Simulation summary

We ran r2SCAN+rVV10 on an M-phase (P21/c) HfO2 (100) film with 2 layers of metal ions and vacuum on both sides (clean surface) (remark: not checked against measurements) and found that its surface energy (mean of both faces) is 2.0 J/m2, its energy relative to the bulk monoclinic (P21/c) phase is 1737.6 meV per cation and its magnitude of the difference between its faces' vacuum levels is 0.00 eV.